Computed values

We ran r²SCAN with spin-orbit coupling on Tl3BiSe3 in R3m and found that its overall uniaxial spin fraction at the conduction band minimum in r²SCAN is 50 % and its r2SCAN VBM valley splitting is 0.000 meV.